HSE06 on r2SCAN geometries predicts that a Ga atom (bonded to 4 O; to 5 O without the defect; 2.46 Å from the defect) at an O vacancy holding one H (charge +1; as H on metal; the missing O was bonded to 3 Ga and 1 Zn; nearest metals Ga at 2.1 Å, Zn at 2.2 Å, Ga at 2.4 Å, Ga at 2.5 Å and Ga at 3.1 Å) in low-density a-InGaZnO4 model with ρ = 5.53 g·cm⁻³ (remark: such values missed their lab check; a learned potential made the glass; the structure isn't a minimum in HSE06) has a C_Q (e²qQ/h) of ⁷¹Ga of 12.9 MHz. r2SCAN on r2SCAN+rVV10 geometries gives an N atom (in C9H24N3Zr; bonded to 2 C and Zr, and to Si of the surface) of reacted Zr(NEtMe)4 (split into C9H24N3Zr (on O and Si) and C3H8N (on Si)) on dried amorphous SiO2, with strained, exposed Si and 1.4 free OH per nm² (coverage 0.69 per nm²) (remark: one small patch, and a learned potential made the glass; the surface is metastable, as it has a lower form; other products may be lower) a ground-state q_Bader(N) of -1.51 e, a net Bader charge of the core-ionized nitrogen atom, core-hole charge included of -1.32 e and a screening electrons gained by the adsorbate with the core hole (Bader count, which overstates charge transfer) of 0.17.